formula & symmetry & system & theory & strain enthalpy at 15% tensile strain [meV atom⁻¹] & strain enthalpy at 17.5% tensile strain [meV atom⁻¹] & strain enthalpy at 20% tensile strain [meV atom⁻¹] & strain enthalpy at 22.5% tensile strain [meV atom⁻¹] & strain enthalpy at 25% tensile strain [meV atom⁻¹] & strain enthalpy at 27.5% tensile strain [meV atom⁻¹] \\
\hline
boron arsenide (BAs) & F-43m, No. 216 & uniaxial tension along [100] superimposed on a constant hydrostatic pressure of 8 GPa, other stress components relaxed, stress and strain relative to the hydrostatic state & DFT-r2SCAN & 249.8 & 335.2 & 430.7 & 535.3 & 647.1 & 763.7 \\